Calculated properties

LuVO₃ (001) surface (Pnma, No. 62), 5.1 Å thick film | PBEsol+DMFT | largest local d moment surviving at long times in the paramagnet 1.909 μ_B | maximum equal-time d-shell moment 2.134 μ_B
RuCl₂Br (Cc, No. 9), neutral vacancy on the Cl sublattice (site 1 of 2), 32 atoms per supercell, pure elements as reference | vdW-DF-cx (remark: doubtful: it includes the strain energy of another functional's geometry) | defect formation enthalpy ΔH_f 3.05 eV
Ca₂RuIrSn₄ (Pm, No. 6) | hybrid DFT (HSE06) | electronic DOS in a window of about ±0.4 eV centered on the Fermi energy 0.373 states/eV per atom
Y₆CoBiSb (P-6, No. 174) | DFT (r2SCAN) | electronic DOS in a window of about ±0.4 eV centered on the Fermi energy 1.083 states/eV per atom | Y₆CoBi₂–Y₆CoSb₂ mixing energy (P-62m endmembers as reference) -0.358 meV/atom
NiAgCu2 (R3m), (11-20) surface, 7.9 Å film | HISS (remark: doubtful) | vacuum work function 4.16 eV
Ga7PAs2Sb4 (Imm2), neutral Ga vacancy (site 6 of 7), 28-atom cell | TASK | calculated maximum bandgap in the neighbourhood of the Fermi energy 0.846 eV | calculated gap between the highest occupied and lowest unoccupied levels 0.000 eV
MgAg₈Sn₂ (110) surface (C2/m, No. 12), 3.9 Å thick film | DFT (PBEsol) | vacuum work function 4.49 eV
GeSi₄ (I4₁/a, No. 88), As replacing Ge, substitution level 1/8 | DFT (r2SCAN) | ΔE_sub 0.53 eV
IrSnTe4 (C2/m), (010) surface, 8.2 Å film | DFT (r2SCAN) | electronic DOS in a window of about ±0.2 eV centered on the Fermi energy 0.503 states/eV per atom
LaZnPO (P4/nmm), (101) surface, 7.3 Å film | hybrid DFT (HSE06) | γ_surf 0.81 J/m²
HfTiSSe₂Te (Pm, No. 6) | vdW-DF-C09 (remark: doubtful: it includes the strain energy of another functional's geometry) | Hf₂SSe₂Te–Ti₂SSe₂Te mixing energy (Pm endmembers as reference) 2.137 meV/atom
TlAsTe₂ (R3m, No. 160), neutral interstitial Cu atom, 28 atoms per supercell, pure elements as reference | TM (remark: doubtful: it includes the strain energy of another functional's geometry) | defect formation enthalpy ΔH_f 0.62 eV
HgInTeI (P3m1, No. 156) | MACE-MPA-0+D3(BJ) (machine-learned potential) | mean atomic volume 36.3 Å³ per atom
WMo₃Ru₄ (11-20) surface (P-6m2, No. 187), 5.5 Å thick film | DFT (PBEsol) | γ_surf 3.07 J/m²
HfV₂Ga₄ (I4/mmm, No. 139), neutral vacancy on the Ga sublattice, supercell of 28 atoms | DFT (r2SCAN) | avg. 1NN radial relaxation around the defect (+ outward, − inward) -0.080 Å | largest displacement magnitude among host-lattice atoms 0.196 Å
Sr₂SbSnP (P2₁/m, No. 11) | r2SCAN+SOC (remark: doubtful) | hole conductivity effective mass (directional harmonic mean) 1.454 m0
MgZn₂SSe₂ (100) surface (I-4m2, No. 119), 4.0 Å thick film | SevenNet-0 (machine-learned potential) | γ_surf 0.30 J/m²
CrAl (P4/nmm) | DFT (r2SCAN) | lattice parameter a 2.974 Å | lattice constant c 5.818 Å | density ρ 5.098 g/cm³ | average distance from each atom to its closest neighbor 2.492 Å | minimum interatomic distance 2.424 Å
Mg₃Sn₂ZnO₆ (Pm, No. 6) | PBE0-1/3 | calculated maximum bandgap in the neighbourhood of the Fermi energy 4.280 eV | calculated gap between the highest occupied and lowest unoccupied levels 4.280 eV
Fe2PtNi (R-3m) | PET-OMat-S (machine-learned potential) | mean atomic volume 12.8 Å³ per atom
TiTaWRu (P4mm, No. 99), neutral vacancy on the Ti sublattice, 32 atoms per supercell, pure elements as reference | MACE-MPA-0 (machine-learned potential) | defect formation enthalpy ΔH_f 4.18 eV
Hf₃TiAl₈ (R3m, No. 160), Nb replacing Hf (next to 12 Al, 1 Hf and 3 Ti), substitution level 1/12 | r2SCAN+SOC | electronic DOS in a window of about ±0.4 eV centered on the Fermi energy 0.396 states/eV per atom
ScNi2Sb (P63/mmc) | hybrid DFT (HSE06) | electronic DOS in a window of about ±0.2 eV centered on the Fermi energy 0.492 states/eV per atom
Yb7Au3 (P63mc), Zr substituting for Yb (site 1 of 3), 1 in 28 | DFT (r2SCAN) (remark: doubtful) | ΔE_sub 1.08 eV